Simulation summary

monoclinic HfO2, ruthenium interstitial defect by DD-RSH-CAM -> distance from the Ru atom to its nearest neighbour, O (charge +5) 1.87 Å, distance from the Ru atom to its nearest neighbour, O (charge +4) 1.88 Å, distance from the Ru atom to its nearest neighbour, O (charge +3) 1.97 Å, distance from the Ru atom to its nearest neighbour, O (charge +2) 2.02 Å, distance from the Ru atom to its nearest neighbour, O (charge +1) 2.05 Å, distance from the Ru atom to its nearest neighbour, O (charge 0) 2.08 Å